Simulation summary

| Compound | Space group | Functional | Result |
|---|---|---|---|
| half-Heusler TiRhSn | - | DFT (r2SCAN) | bulk elastic modulus 141 GPa |
| Ba7Ca16CdBr48 | Cm | r²SCAN0 | magnetic moment 0.00 μ_B/atom |
| Ta5S8 | C2/m, No. 12 | r²SCAN+rVV10 | energy per unit area required to peel a layer from the bulk 27.0 meV/Å^2; exfoliation energy E_exf (dispersion term omitted) 5.4 meV/Å^2 |
| Zr3N2Cl2(0001) surface | P63/mmc, No. 194 | DFT (r2SCAN) | workfunction 3.78 eV |
| Y4Ni17Ru3 | P-62m, No. 189 | DFT (r2SCAN) | density 8.37 g/cm^3; energy above the lowest-energy combination of other phases 38 meV per atom; energy of cohesion 5.00 eV/atom; Fermi-level density of states 0.91 per eV per atom |
| Fe2O(NO3)4 | C2 | r²SCAN+U+rVV10 | ΔEf -0.62 eV/atom |
| Ta48Ge15S | P1, No. 1 | DFT (r2SCAN) | bulk elastic modulus 214 GPa |
| Y4O4NF | P-3m1, No. 164 | r²SCAN+rVV10 | magnetic moment 0.00 μ_B/atom |